{"formula": "Zr in place of Hf at the 180° domain wall on (100) in polar orthorhombic (Pca21) Hf0.5Zr0.5O2", "case": "with the tetragonal pattern kept and the polar layers in register, cations ordered in planes that alternate along c, charge 0, defect at (0, 0, 0) of the non-polar parent's cell, one defect per 51 Å² of wall", "xc": "r2SCAN on r2SCAN+rVV10 geometries", "remark": "not checked against measurements; the fixed cell favours places midway through a step", "defect-to-DW binding energy (positive means attraction) [eV]": 0.007}
{"formula": "Y-for-Hf substitution at the (110)-plane 180° ferroelectric domain wall in o-phase (Pca2_1) HfO2", "case": "with the tetragonal pattern reversed and the polar layers in register, charge -1, defect at (0, 0, 0) of the non-polar parent's cell, one defect per 73 Å² of wall", "xc": "r2SCAN+rVV10", "remark": "not checked against measurements; uncorrected for its images' field, which can attract the wall", "defect-to-DW binding energy (positive means attraction) [eV]": 0.049, "defect energy offset between the two domains, magnitude [eV]": 0.001}